DFT results

HSE03 run on Ca2ScO3 (001) in Immm, 14.8 Å film finished: computed E_g = 0.00 eV
PET-MAD-S 1.6 (machine-learned potential) run on Nb2IrPd (110) in P4/mmm, 4.0 Å film finished: surface energy γ = 2.49 J m⁻²
DFT-r2SCAN run on CeSn in P63/mmc, (10-10) surface, 3.8 Å film finished: surface energy γ = 0.75 J m⁻²
PBEsol+DMFT run on beta-Cr2N in P-31m, As substituting for N (site 1 of 2), 16.7% As finished: largest local d moment surviving at long times in the paramagnet = 0.620 Bohr magnetons, max. instantaneous d moment = 2.134 Bohr magnetons